LAK on r2SCAN geometries gives an O vacancy (charge +1; the missing O was bonded to 1 In, 1 Ga and 1 Zn; nearest metals In at 1.8 Å, Ga at 2.2 Å, Zn at 2.2 Å, Zn at 2.8 Å and Ga at 3.0 Å) in a-InGaZnO₄ obtained at a quenching rate of 3 K ps⁻¹ (remark: not checked against measurements; a learned potential made the glass; it may ionize in a larger cell; this form is never the stable one in HSE06) a standard deviation σ of the entire In, Ga and H hyperfine pattern in ESR of 307.5 mT, a standard deviation of the full EPR spectrum due to In, Ga and H hyperfine splittings excluding the largest-contributing nucleus of 19.3 mT and a normalized participation ratio of the spin density (~170-atom cell) of 0.063. PBE0-D3(BJ) gives gaseous NbF4(NH2) a magnitude of the dipole moment of 2.37 D, an E_HOMO of -8.98 eV, a calculated HOMO–LUMO gap of 5.97 eV, a zero-point correction of 91.3 kJ/mol, a S⦵(298 K) of 363 J/(mol K) and a harmonic wavenumber of the strongest infrared band of 720 cm^-1. r²SCAN gives CsCl-type LaTl (Pm-3m) (r2SCAN structure) a ρ₀λ product (constant mean free path approximation) of 24.5 ×10⁻¹⁶ Ω m². RPBE//r2SCAN+rVV10 gives the ligand transfer O* + SOCl2 → O-SOCl* + Cl*, which hands Cl to a top Mg atom (originally bonded to 5 O) on clean MgO(100) slab (1.41 nm² surface cell) (remark: not checked against measurements; a lower path may exist; its electronic state is in doubt; the ligand ends on another atom; the saddle may be that of another motion) a ΔE‡ relative to the adsorbed state of 0.76 eV, an ETS relative to the separated reactants of 0.96 eV, a reverse barrier (from the adsorbed state) of 1.67 eV and an overall activation energy, taken as the largest climb from any state to a later one of 0.96 eV.